DFT results

With LDA+U, by the generalised Bloch theorem, we obtain for TiTaO4 (space group I41md) (remark: with a gain too small to trust) a spin-spiral period from the generalized Bloch theorem of 11 Å.